DFT results

Calculations on a loss peak (mostly the Si-H stretch of SiH bonded to three Si) in the infrared difference spectrum (after less before, reacting groups only, field normal to the surface, 20 cm-1 line width) of the step N-H* + SiMe3(NMe2) → N-SiMe3* + HNMe2 on Si(100)-(2×1), with one NH2 and one H on each dimer, and every NH2 on the same side of the row (1.2 nm² cell) with r2SCAN+rVV10 (remark: not checked against measurements; this method's intensities are noisy on Si and Ge, and weak ones by twofold or more; the product may have lower forms) yield an IR band strength lost per cell, taken as that of one line with the same peak amplitude of 22 km/mol.
With r2SCAN+rVV10, we obtain for a loss peak (mostly the O-H stretch of OH bonded to Si) in the infrared difference spectrum (after less before, reacting groups only, field normal to the surface, 20 cm-1 line width) of the step O-H* + HfCl4 → O-HfCl3* + HCl on OH-terminated amorphous SiO2 (4.1 OH nm⁻²) (A_cell = 1.5 nm²) (remark: not checked against measurements; one small patch, and a learned potential made the glass; the product may have lower forms) an IR band strength lost per cell, taken as that of one line with the same peak amplitude of 110 km/mol.